Simulation summary

* orthorhombic Ga5 Ir6 Mn1 (space group Cmmm, orthorhombic): r2SCAN states at Fermi level with spin-orbit coupling 0.14 per eV per atom
* monoclinic Nb1 O4 V1 (space group P21/c, monoclinic): r2SCAN+U shifted to the HSE06 gap refractive index at long wavelengths 2.44, electronic permittivity 5.97, refractive index at 589 nm 2.63, birefringence at long wavelengths 0.085, birefringence at 589 nm 0.138, onset of direct absorption at 1 per μm 2.55 eV
* orthorhombic Br3 Ce4 Cl1 O4 (space group Amm2, orthorhombic): r2SCAN+rVV10 volume 20.2 Å³/atom
* orthorhombic Cu1 Ni2 Ta1 (space group Pmmn, orthorhombic): r2SCAN permittivity at 633 nm (ε1) 9.8, permittivity at 633 nm (ε2) 26
* cubic Al1 Cl6 K2 Li1 (space group Fm-3m, cubic): r2SCAN distance to the next valence band 0.00 eV
* tetragonal O1 S1 Sb2 Sr5 (space group P4/mmm, tetragonal): r2SCAN+rVV10 energy of formation -1.92 eV/atom
* hexagonal Ce1 Ga1 Ni1 (space group P-62m, hexagonal): r2SCAN mean Bader basin volume (Ce) 19.8 Å³, mean Bader basin volume (Ni) 16.5 Å³, mean Bader basin volume (Ga) 17.5 Å³
* orthorhombic B3 Mo1 Ti1 (space group Cmcm, orthorhombic): r2SCAN volume 9.2 Å³/atom
* C6H14N4O2 (space group C2/c): r2SCAN+rVV10 hole mass (at 16° from the normal to the bc plane) 1.9 m_e, hole mass (along b) 3.0 m_e, hole mass (at 16° from c) 5.3 m_e
* monoclinic C14H2F10N2 (space group P21/c, monoclinic): r2SCAN+rVV10 shifted to the HSE06 gap refractive index at long wavelengths 1.84, electronic permittivity 3.40, refractive index at 589 nm 1.98, birefringence at long wavelengths 0.483, birefringence at 589 nm 0.684, Abbe number 6.6
* tetragonal Au1 Nb1 Zn1 (space group I4mm, tetragonal): r2SCAN (remark: metallic, and in good metals electrons carry most of the heat) bulk over shear modulus 2.45, longitudinal sound speed 4.54 km/s, transverse sound speed 2.34 km/s, mean sound speed 2.62 km/s, Debye temperature 307 K, minimum lattice thermal conductivity 0.80 W/(m K)
* La5SbP4 (space group C2/m): r2SCAN+rVV10 bulk over shear modulus 1.64, longitudinal sound speed 4.93 km/s, transverse sound speed 2.85 km/s, mean sound speed 3.17 km/s, Debye temperature 307 K, minimum lattice thermal conductivity 0.63 W/(m K)
* orthorhombic Rh2 Se2 Y7 (space group Imm2, orthorhombic): r2SCAN energy of formation -1.10 eV/atom
* La2Pd4Al3 (space group Cmce): r2SCAN colour CIELAB (L*) 77, colour CIELAB (a*) 1, colour CIELAB (b*) 4, colour CIELAB (C*) 4
* monoclinic Ca1 Cl5 Mn1 Rb1 (space group C2/c, monoclinic): r2SCAN+U+rVV10 net moment 0.62 μB/atom
* triclinic B1 Mn1 O3 (space group P-1, triclinic): r2SCAN+U energy above hull 12 meV/atom, density 4.14 g/cm³
* orthorhombic Mg5 Zn1 (space group Pmma, orthorhombic): r2SCAN bulk modulus 43 GPa
* orthorhombic Cl1 Se1 Y1 (space group Pmmn, orthorhombic): r2SCAN+rVV10 quadrupole coupling size (Cl) 7.61 MHz, highest NQR line (Cl) 4.07 MHz
* rhombohedral Ca3 Cl8 Sn1 (space group R-3m, rhombohedral): r2SCAN+rVV10 volume 27.7 Å³/atom
* monoclinic Cs1 I3 In1 Na1 (space group P21/m, monoclinic): r2SCAN+rVV10 energy above hull 68 meV/atom, cohesive energy 2.68 eV/atom, density 4.20 g/cm³, formation energy with spin-orbit coupling -1.184 eV/atom
* orthorhombic Br3 K2 Tl1 (space group Immm, orthorhombic): r2SCAN+rVV10 hole mass (along b) 0.33 m_e, hole mass (along a) 12 m_e
* monoclinic As1 Br2 I1 Zn3 (space group Pm, monoclinic): r2SCAN+rVV10 mean Bader basin volume (Zn) 15.8 Å³, mean Bader basin volume (As) 30.1 Å³, mean Bader basin volume (I) 44.3 Å³, mean Bader basin volume (Br) 37.9 Å³
* HfTiAs2 (space group R3m): r2SCAN volume 18.6 Å³/atom
* trigonal Au14 Bi1 Ca3 (space group P3m1, trigonal): r2SCAN states at Fermi level with spin-orbit coupling 0.27 per eV per atom